amorphous Ga2O3, Ga atom (with a share of the trapped electrons; neighbours O at 1.91, 1.93 and 1.95 Å; nearest metal Ga at 2.45 Å; 1.14 Å from the defect) at an O vacancy with one H 2.5 Å away (charge -1; as H on metal; the missing O was bonded to 3 Ga; the metals nearest to the vacant site are Ga at 1.1 Å, Ga at 1.6 Å, Ga at 2.5 Å, Ga at 3.1 Å and Ga at 3.4 Å) by LAK ΔSCF on r2SCAN geometries (remark: not checked against measurements; a learned potential made the glass; metals trap two of the electrons; without the cell's charged background, about 0.2 eV higher per unit of positive charge) => XPS chemical shift ΔEb of the Ga 2p level relative to its mean in the defect-free film -0.08 eV